Computed values

When IrRhHfSc (space group No. 216) is calculated with r2SCAN, the average atomic basin volume of scandium from Bader analysis is 9.7 Å³, the average atomic basin volume of hafnium from Bader analysis is 12.9 Å³, the average atomic basin volume of rhodium from Bader analysis is 20.6 Å³ and the average atomic basin volume of iridium from Bader analysis is 24.6 Å³.

When Mn2Cu3Sb4 (space group P63/mmc) is calculated with r2SCAN, the cell volume per atom is 18.7 Å³/atom.

When AuNi₂MnN (space group No. 123) is calculated with r2SCAN, the interband contribution to ε2 at 3 eV is 12 and the interband contribution to ε2 at 5 eV is 8.6.

When UCa₂Rb₃O₆ (space group No. 12) is calculated with r²SCAN+U, the ΔE to next VB (same spin) is 1.47 eV and the absolute energy difference between the majority- and minority-spin VBMs is 1.38 eV.

When 27R-SiC (space group R3m) is calculated with r2SCAN, the electron effective mass in the ab plane is 0.34 m₀ and the effective electron mass in the c direction is 1.1 m₀. Experimentally, SiC (4H, P63mc) has an electron mass of 0.42 m_e (in the basal plane, 300 K, average perpendicular to c) and an electron mass of 0.32 m_e (along c).

We ran r2SCAN on Sc4Ru3Ga (space group R-3m) and found that its interband contribution to ε2 at 0.5 eV is 92, its interband contribution to ε2 at 0.75 eV is 67, its interband contribution to ε2 at 1 eV is 39, its interband contribution to ε2 at 1.25 eV is 26, its interband contribution to ε2 at 1.5 eV is 20 and its interband contribution to ε2 at 2 eV is 13.

We ran r2SCAN on BaIrPtGa2 (space group P4/nmm) and found that its shear modulus is 36.3 GPa, its Young's modulus is 96.4 GPa, its Poisson's coefficient ν is 0.33, its density ρ is 10.7 g/cm³, its bulk modulus under hydrostatic loading is 92.8 GPa and its A^U is 0.14.

We ran r²SCAN+rVV10 on Hg3TeS2F6 (space group P-3m1) and found that its hull distance is 98 meV atom⁻¹, its cohesive energy Ec is 2.74 eV atom⁻¹, its density ρ is 6.21 g/cm³ and its ΔHf (incl. SOC) is -1.379 eV atom⁻¹.

We ran r2SCAN on IrNiZr₂ (space group No. 31) and found that its shear modulus is 38.0 GPa, its Young's modulus is 106 GPa, its Poisson's coefficient ν is 0.39, its density ρ is 10.2 g/cm³, its bulk modulus under hydrostatic loading is 158 GPa and its A^U is 1.2.

When Ca4PdPt (space group C2/c) is calculated with r2SCAN, the interband contribution to ε2 at 0.5 eV is 68, the interband contribution to ε2 at 0.75 eV is 53, the interband contribution to ε2 at 1 eV is 36, the interband contribution to ε2 at 1.25 eV is 25, the interband contribution to ε2 at 1.5 eV is 18 and the interband contribution to ε2 at 2 eV is 8.4.

When InRh₆Ti₅ (space group No. 10) is calculated with r2SCAN, the Bader partial charge averaged over Ti sites is 1.46 e, the Bader partial charge averaged over Rh sites is -1.27 e and the Bader partial charge averaged over In sites is 0.35 e.

We ran r²SCAN+rVV10 on C₇H₉Cl₂GaN (space group No. 12) and found that its effective mass of electrons is 11.00 m₀.